PBEsol predicts that Ta2WCo9 (space group R3m) has a calculated electronic band gap of 0.00 eV.
PBEsol predicts that CrZr$_2$Hf$_2$N$_5$ (space group Immm) (spins ferromagnetic) has a calculated electronic band gap of 0.00 eV.
HSE06 predicts that Au$_3$AsS$_4$ (space group Pmn2$_1$) (remark: doubtful: it relaxed to a cell whose proportions differ from the given one's by over 8%) has a calculated electronic band gap of 0.54 eV.
r2SCAN+D3(BJ)-ATM predicts that Cu3N (space group Pm-3m) (-0.8% biaxial strain in the (110) plane) (remark: doubtful: the gap is so narrow that the bands may be crossed or inverted) has a calculated electronic band gap of 0.13 eV. Experiment gives unstrained Cu3N (Pm-3m) a band gap of 1.75 eV.